DFT results

monoclinic potassium lead chloride (P21/c, no. 14) / r²SCAN+rVV10 (remark: it relaxed far from the starting structure) / theoretical band gap Eg: 4.03 eV [experimental value: band gap = 4.79 eV (monoclinic)]